{"compound": "ordered YCu₂Ga₀.₅Al₁.₅", "space_group": "No. 21", "system": "Zn dopant on an Al site (4-fold site), 1 in every 9 substituted", "method": "HSE06", "substitutional energy [eV]": 0.50}
{"compound": "ordered Ba₀.₇₅Sr₀.₂₅Au", "space_group": "No. 229", "system": "neutral interstitial Sr, 32-atom supercell, elemental reference states", "method": "HSE06", "remark": "doubtful: it includes the strain energy of another functional's geometry", "energy of formation [eV]": 2.93}